V_O at a (100) 180° domain wall in tetragonal PbTiO3 (pseudomorphic to SrTiO3, q = +2, defect coordinates (0.5, 0.5, 0) referred to the non-polar parent structure, defect coverage of one per 65 Å² of wall, planar wall displacement) was studied in r2SCAN+rVV10 (remark: not checked against measurements), where its total barrier to moving the same area of domain wall with no defect present equals 0.317 eV. one Na atom adsorbed on suspended graphene with an SW(55-77) defect was studied in r2SCAN+rVV10 (remark: not checked against measurements), where its through-sheet diffusion barrier from where the atom lands equals 8.46 eV. The etch step (*CH2)SiF2(CH3) + HF(g) + NH3(g) → *CH3 + NH3(g) + SiF3(CH3)(g) (HF breaking the last Si-C back bond, with NH3 as the proton's relay) on low-cristobalite SiO2(101) carrying 4.9 single silanol (≡Si–OH) sites per nm² (lateral cell size: 1.63 nm²) was studied in HSE06-D3(BJ)//r2SCAN+rVV10 with a CCSD(T) cluster correction (remark: r2SCAN+rVV10 missed its lab check on barriers; a higher saddle may lie on the way; the saddle covers only a later part of the step), where its transition-state energy minus the sum of the isolated reactant energies equals 0.29 eV. Zinc incorporated on the silicon sublattice in 4H-silicon carbide (P63mc) (4H polytype, charge +1, spin 3/2, on the hexagonal site of Si, about C3v symmetry, nucleus: Zn with 4 C at 2.06 to 2.08 Å, part of the defect, 2.06 Å from the atom with the most spin) was studied in DD-PBE0 on HSE06 geometries, where its quadrupole coupling constant of ⁶⁷Zn equals 1.30 MHz and its net unpaired spin inside the atomic Voronoi polyhedron equals 0.220 electrons. Within ωB97M-V/SMD//B3LYP-D4, the second transition structure along the aqueous reaction pathway for water-induced B–O scission in B2O3 modeled as a B(OH)2-OB(OH)2 cluster (3 further explicit waters, in pure water, associative path; at this point: H transfer) is found to have a Wiberg bond index (WBI) for the B-O bond to the departing group of 0.72, an IAO partial charge of the central B of 0.91 e and an IAO partial charge of the leaving oxygen atom of -0.75 e. HCl on the clean Ta-terminated (0001) surface of θ-TaN (intact molecule, surface coverage 1.12 nm^-2) was studied in r2SCAN+rVV10 (remark: this method missed its lab check; the surface is metastable, as it has a lower form; at best metastable, as a reacted form is lower in r2SCAN+rVV10), where its adsorption energy E_ads (negative = exothermic) equals -0.40 eV. Within transition-state theory on CCSD(T)//PBE0-D3(BJ), the gas-phase reaction InH2(SiH3) → InH + SiH4 (remark: not checked against measurements) is found to have a log10 k_uni (s⁻¹) in the high-pressure limit at 200 °C of -3.6, a log10 k_uni (s⁻¹) in the high-pressure limit at 300 °C of -0.9 and a log10 k_uni (s⁻¹) in the high-pressure limit at 400 °C of 1.0. gaseous GaEt3(thf) (thf: tetrahydrofuran) was studied in PBE0-D3(BJ), where its Ga-C bond length (central atom to ligand) equals 1.988 Å, its Ga-O bond length (central atom to ligand) equals 2.177 Å, its IAO charge on the central Ga equals 0.81 e and its q_Bader(Ga), central atom equals 1.37 e. A W atom (bonded to 2 O at 2.10 to 2.14 Å and 6 W at 2.66 to 3.29 Å; in the electrode's outer plane) in a stack of monoclinic HfO2(010) between W(110) electrodes was studied in r2SCAN ΔSCF (remark: atoms' shifts narrowly missed their lab check; one small model of the interface), where its binding energy of the tungsten 4f7/2 core level from the Fermi energy, calibrated using one experimental line equals 31.57 eV and its W 4f core-level shift relative to the mean binding energy inside the electrode equals 0.55 eV. Within DFT (r2SCAN), bcc Mo(211) slab with one Si adsorbate atom per surface supercell (periodic surface cell of 146 Å²) is found to have an average Mo–Si bond length between deposited atoms and the substrate of 2.75 Å. Within r2SCAN molecular dynamics, the recoil ejection of F from the surface of F-modified Cu(111) (1.5 F nm⁻² added to the bare surface) (one trajectory with 4.365 eV imparted along the outward normal to the topmost atom, F, held to the surface by 3 F-Cu bonds, 0.66 nm² surface cell at 0 K) (remark: may be off, as the trajectory didn't conserve energy well; the fragment may still share charge with the slab where its flight was stopped) is found to have a potential energy gain after 8.25 fs of 0.72 eV, a potential energy gain after 17.72 fs of 1.81 eV, a potential energy gain after 27.1 fs of 2.55 eV and a potential energy gain after 40.57 fs of 3.06 eV. perovskite-phase CaHfO3 ((110) epilayer, -2% equibiaxial strain, Pnma, pseudocubic axes chosen so that a ≤ b) was studied in DFT (LDA) (remark: the same calculation in r2SCAN+rVV10 missed its lab check; r2SCAN+rVV10 missed a lab check of how strain shifts anatase's soft mode), where its polar soft-mode frequency ω_SM along a equals 172 cm-1, its soft-mode wavenumber along b equals 172 cm-1, its soft-mode frequency along the c axis equals 89 cm-1, its fractional soft-mode contribution to ε_ion along a equals 0.10, its fraction of the b-axis ionic permittivity due to the soft mode equals 0.10 and its Δε_soft/ε_ion along c equals 0.13. wurtzite GaN alloyed with Zn and Ti at 16.7% and 16.7% of the cation sites, respectively (fully relaxed, single Ga32Zn8Ti8N48 SQS) was studied in DFT (r2SCAN) (remark: not checked against measurements), where its clamped static relative permittivity perpendicular to the c axis equals 11.45 and its static dielectric constant along c at fixed strain equals 13.27. An O atom (neighbours Zn at 1.89 Å (which has 4 O), Ga at 1.92 Å (4 O), Ga at 2.09 Å (6 O), In at 2.18 Å (6 O)) in amorphous InGaZnO4 (a-InGaZnO4) (quenched sample no. 6, free of defects, convolved with a 1 eV broadening function, energies calibrated on the observed peak of ZnO) was studied in r2SCAN with half a core hole (remark: such values missed their lab check; a learned potential made the glass), where its oxygen K-edge XAS onset (0.25 Mb cross-section threshold) equals 532.91 eV, its intensity-weighted mean energy of the O K-edge absorption (528–548 eV) equals 539.06 eV, its O K-edge XAS peak position (1st of 4 peaks) equals 535.1 eV, its absorption peak position E_peak at the O K edge (peak 2 of 4) equals 538.5 eV, its energy of the 3rd of 4 absorption maxima at the oxygen K edge equals 541.1 eV and its X-ray absorption peak energy E_p (O K edge, 4th of 4 peaks) equals 546.2 eV. Within DFT (r2SCAN), boron incorporated on the silicon sublattice in beta-silicon nitride (P63/m) (charge 0, Cs symmetry, local vibrational mode: the 2nd highest of 2, in a phonon gap) is found to have a fraction of the mode's kinetic energy localized on the defect's B atom of 0.27, a proportion of the vibrational mode's kinetic energy carried by an N neighbour 1.59 Å away from the B of the defect (greater share of 2 such neighbours) of 0.23, a fraction of the mode's kinetic energy on an N atom 1.59 Å from the defect's B (smaller fraction of 2 such atoms) of 0.20 and an inclination to the c axis of the motion of the boron atom in the defect of 1 deg. Within DFT (r2SCAN), tungsten incorporated on the aluminum sublattice in Al7BN8 (Cm) (ordered-alloy cell, site 4b, N coordination number 4, mean interatomic distance to these N atoms 1.90 Å) (remark: this charge state isn't settled) is found to have a d_min(W–N), q = 0 of 1.99 Å, a displacement of W from the lattice site in charge state 0 of 0.21 Å, a d_min(W–N), q = -2 of 2.12 Å and a displacement of W from the lattice site in charge state -2 of 0.34 Å. the gas-phase reaction Rh(MeCp)(cod) + H2 → RhH(cod) + MeCpH (cod: 1,5-cyclooctadiene) was studied in PBE0-D3(BJ), where its size of the imaginary frequency along the reaction coordinate at the transition state equals 1098 cm-1, its H-H distance of the breaking bond at the TS equals 1.177 Å, its transition-state Rh-C bond length (bond being broken) equals 2.718 Å, its d(C-H) of the forming bond in the transition state equals 1.437 Å and its d(Rh-H) of the forming bond in the transition state equals 1.633 Å. An N atom (in N2; bonded to N) of reacted N2O (split into N2 (on Rh) and O (on Rh)) on pristine Rh(111) (adsorbed at an areal density of 1.01/nm²) was studied in PBEsol ΔSCF on r2SCAN+rVV10 geometries (remark: not checked against measurements; other products may be lower), where its core-level N 1s binding-energy shift (relative to N bonded to N and O in gaseous N2O, after adding the adsorbate-free surface's work function) equals -8.17 eV. wurtzite GaN with Ca on 25% of the cation sites and Ta on 12.5% of the cation sites (stress-free, one quasi-random Ga30Ca12Ta6N48 cell) was studied in r2SCAN+rVV10 (remark: this method missed its lab check), where its ε∞ (E ⊥ c) equals 5.86 and its electronic dielectric constant along [0001] equals 5.85. Within scalar-relativistic r2SCAN, the fluorine–hafnium neutral-atom pair in isolation (lowest-lying state found, rV(r)/(Z_1Z_2) in atomic units) (remark: not checked against measurements) is found to have a Coulomb screening factor for atoms 0.2 Å apart of 0.218, a Coulomb screening factor for atoms 0.25 Å apart of 0.166, a Coulomb screening factor for atoms 0.3 Å apart of 0.129, a Coulomb screening factor for atoms 0.35 Å apart of 0.100, a Coulomb screening factor for atoms 0.4 Å apart of 0.0785 and a Coulomb screening factor for atoms 0.45 Å apart of 0.0625. Within DFT (r2SCAN), an In atom (bonded to 6 O at 2.11 to 2.32 Å) in amorphous In-Ga-Zn oxide (In:Ga:Zn = 10:1:1) (defect-free, quenched sample 2) (remark: such values missed their lab check, which had only other elements; a learned potential made the glass; the sign means little, as η is near 1) is found to have a ¹¹⁵In NQCC (C_Q) of -153 MHz and a quadrupolar asymmetry of 0.98. The reaction Nb-O + H2O → Nb-OH + H-O of one molecule with one Nb-O bond in amorphous Nb2O5 (at one 1.91 Å bond picked as typical, with the attacked Nb bonded to 5 O, and the leaving O to 2 Nb at an angle of 151° to the bond) was studied in rev-vdW-DF2 on r2SCAN+rVV10 geometries (remark: not checked against measurements; a learned potential made the glass; other bonds change too; the search is unsure in glasses with a metal), where its energy of the pre-reaction complex relative to the gas-phase molecule and the bare glass equals -0.97 eV. Vacancy-assisted cobalt migration in MoP (molybdenum phosphide) (P-6m2) (Mo-site substitutional–vacancy pair, vacancy also on the Mo site) was studied in optB86b-vdW on r2SCAN geometries (remark: not checked against measurements; activation energies built on it missed their lab check), where its E_m in the (001) plane equals 3.73 eV, its upper limit on the migration energy for diffusion in all three dimensions equals 4.54 eV and its highest transition-state energy among the impurity hops, referenced to the ground-state impurity–vacancy complex equals 1.18 eV. Within DD-PBE0, a substitutional nitrogen impurity (N_O) in amorphous In-Ga-Zn-O of composition In:Ga:Zn = 1:3:2 (O site with Ga, Zn and In neighbors at 1.84, 1.88 and 2.22 Å in the pristine host, Fermi level at the CBM, relative to ½N2 and ½O2) (remark: a learned potential made the glass; not checked against measurements, and a related check on crystals missed; a single hole may be bound too weakly; one site in one model) is found to have a formation energy at charge 0 of 4.51 eV.